Simulation summary

Formula; System; Functional; Remark; Site spin magnetisation (Voronoi-cell integration) [electrons]
silicon; zinc-aluminum pair (ZnSi–AlSi), charge 0, spin 1/2, about Cs symmetry, nucleus: Si with 3 Si at 2.32 to 2.37 Å and 1 Zn at 2.39 Å, with the most spin, mean of 2 alike; PBEsol on HSE06 geometries; the cell is far too small for this state; 0.076